{"formula": "bare (0001)-oriented cobalt surface", "case": "ordered monolayer of the sulfonic acid C12H26O3S (R-SO3H → RSO3* + ½ H2, R = dodecyl), 3.17 molecules/nm², 1 per cell", "xc": "rev-vdW-DF2", "remark": "not checked against measurements; uncertain by about 0.2 μB", "coating-induced spin moment change of the ferromagnetic slab [μB per molecule]": 0.1}
{"formula": "bare (111)-oriented nickel surface", "case": "ordered monolayer of the thiol C2H6S (R-SH → RS* + ½ H2, R = ethyl), 3.85 molecules/nm², 1 per cell", "xc": "r2SCAN+rVV10 on rev-vdW-DF2 geometries", "remark": "not checked against measurements; uncertain by about 0.2 μB", "coating-induced spin moment change of the ferromagnetic slab [μB per molecule]": -0.3}